a mean-field microkinetic model on rev-vdW-DF2 (worse than guessing on published processes) run on NiSi thermal ALD with alternating NiCl2 and SiH4 pulses, NiCl2 first, on NiSi(111) with mixed Ni–Si termination, doses: 10 Pa for 2 s then 100 Pa for 10 s, with 5 s purges (remark: this model missed its lab check; growth from the precursor alone may be false; some by-products' volatility is assumed; no growth of NiSi, with solid NiCl2 favoured; that may be false, as this functional puts deposition too far uphill; not yet steady; growth may be false, as a reactant would probably just condense) finished: net number of Ni atoms deposited per unit area per cycle at 100 °C = 0.13 atoms/nm², net number of Si atoms deposited per unit area per cycle at 100 °C = 0.020 atoms/nm²